Simulation summary

Zr₃GeO₈ [P4̄3m] was studied in HISS, where its B0 equals 255 GPa. Ni₃PtGeSi₃ [R3] was studied in AM05, where its density of electronic states g(E) within roughly 0.4 eV on either side of the Fermi level equals 0.402 states/eV per atom. Sn₂Au₉Ca₃ [C2/m] was studied in HISS, where its density of electronic states g(E) within roughly 0.4 eV on either side of the Fermi level equals 0.308 states/eV per atom. A sheet of CdI₂ (cadmium iodide) was studied in GGA-PBEsol, where its ionization potential equals 6.28 eV. Within OFR2, Lu4Zr3TiO14 [R-3m] (remark: doubtful: it includes the strain energy of another functional's geometry) is found to have a Lu₂Ti₂O₇–Lu₂Zr₂O₇ mixing energy (Fd3̄m endmembers as reference) of 2.878 meV atom⁻¹. Within r²SCAN, a neutral vanadium vacancy (site 1 of 2) in Mo₅V₃N₈ [P2/m] (32-site supercell) is found to have a density of electronic states g(E) within roughly 0.4 eV on either side of the Fermi level of 0.302 states/eV per atom, a spin polarization around the Fermi energy of -3.69 %, a total magnetic moment per cell of 0.156 μ_B and a largest local spin magnetic moment μ_spin of 1.381 μ_B. A neutral Cr vacancy in CrCo2Zn2 [I4/mmm] (25-atom cell) was studied in GGA-PBEsol, where its density of electronic states g(E) within roughly 0.4 eV on either side of the Fermi level equals 0.848 states/eV per atom. Within LDA, the Cr₂FeSe₄(110) surface [C2/m] (d_slab = 10.2 Å) is found to have a workfunction of 5.01 eV.